Calculated properties

gas-phase reaction GeH3Ph → GeH3 + Ph
functional: PBE0-D3(BJ)
reactant Ge-C distance to the leaving group: 1.939 Å
total Wiberg-Mayer bond order to the leaving ligand: 0.93
relaxed force constant of the dissociating bond: 275 N/m
sum of Bader atomic charges over the leaving ligand in the reactant: -0.39 e
D_e (frozen fragment geometries): 378 kJ mol⁻¹

gas-phase reaction GeMe3Et → GeMe3 + Et
functional: PBE0-D3(BJ)
reactant Ge-C distance to the leaving group: 1.960 Å
total Wiberg-Mayer bond order to the leaving ligand: 0.89
relaxed force constant of the dissociating bond: 249 N/m
sum of Bader atomic charges over the leaving ligand in the reactant: -0.39 e
D_e (frozen fragment geometries): 358 kJ mol⁻¹

the gas-phase reaction GeH3(tBu) → GeH3 + tBu
functional: PBE0-D3(BJ)
reactant Ge-C distance to the leaving group: 1.972 Å
total Wiberg-Mayer bond order to the leaving ligand: 0.89
relaxed force constant of the dissociating bond: 235 N/m
sum of Bader atomic charges over the leaving ligand in the reactant: -0.32 e
D_e (frozen fragment geometries): 323 kJ mol⁻¹

gas-phase reaction GeH2(CO) → GeH2 + CO
functional: PBE0-D3(BJ)
reactant Ge-C distance to the leaving group: 2.006 Å
total Wiberg-Mayer bond order to the leaving ligand: 1.00
relaxed force constant of the dissociating bond: 131 N/m
sum of Bader atomic charges over the leaving ligand in the reactant: -0.13 e
D_e (frozen fragment geometries): 101 kJ mol⁻¹

gas-phase reaction GeMe3(CF3) → GeMe3 + CF3
functional: PBE0-D3(BJ)
reactant Ge-C distance to the leaving group: 2.009 Å
total Wiberg-Mayer bond order to the leaving ligand: 0.80
relaxed force constant of the dissociating bond: 228 N/m
sum of Bader atomic charges over the leaving ligand in the reactant: -0.53 e
D_e (frozen fragment geometries): 360 kJ mol⁻¹

the gas-phase reaction GeEt2 → GeEt + Et
functional: PBE0-D3(BJ)
reactant Ge-C distance to the leaving group: 1.995 Å
total Wiberg-Mayer bond order to the leaving ligand: 0.96
relaxed force constant of the dissociating bond: 206 N/m
sum of Bader atomic charges over the leaving ligand in the reactant: -0.42 e
D_e (frozen fragment geometries): 294 kJ mol⁻¹

gas-phase reaction GeEtCl3 → GeCl3 + Et
functional: PBE0-D3(BJ)
reactant Ge-C distance to the leaving group: 1.931 Å
total Wiberg-Mayer bond order to the leaving ligand: 0.88
relaxed force constant of the dissociating bond: 261 N/m
sum of Bader atomic charges over the leaving ligand in the reactant: -0.21 e
D_e (frozen fragment geometries): 347 kJ mol⁻¹

gas-phase reaction GeMe3(SiH3) → GeMe2(SiH3) + Me
functional: PBE0-D3(BJ)
reactant Ge-C distance to the leaving group: 1.956 Å
total Wiberg-Mayer bond order to the leaving ligand: 0.93
relaxed force constant of the dissociating bond: 251 N/m
sum of Bader atomic charges over the leaving ligand in the reactant: -0.38 e
D_e (frozen fragment geometries): 363 kJ mol⁻¹

gas-phase reaction GeMe3(nPr) → GeMe3 + nPr
functional: PBE0-D3(BJ)
reactant Ge-C distance to the leaving group: 1.959 Å
total Wiberg-Mayer bond order to the leaving ligand: 0.89
relaxed force constant of the dissociating bond: 250 N/m
sum of Bader atomic charges over the leaving ligand in the reactant: -0.39 e
D_e (frozen fragment geometries): 361 kJ mol⁻¹

the gas-phase reaction GeMe3(OMe) → GeMe2(OMe) + Me
functional: PBE0-D3(BJ)
reactant Ge-C distance to the leaving group: 1.947 Å
total Wiberg-Mayer bond order to the leaving ligand: 0.88
relaxed force constant of the dissociating bond: 257 N/m
sum of Bader atomic charges over the leaving ligand in the reactant: -0.39 e
D_e (frozen fragment geometries): 374 kJ mol⁻¹

gas-phase reaction GeMe3Cl → GeMe2Cl + Me
functional: PBE0-D3(BJ)
reactant Ge-C distance to the leaving group: 1.938 Å
total Wiberg-Mayer bond order to the leaving ligand: 0.91
relaxed force constant of the dissociating bond: 266 N/m
sum of Bader atomic charges over the leaving ligand in the reactant: -0.36 e
D_e (frozen fragment geometries): 374 kJ mol⁻¹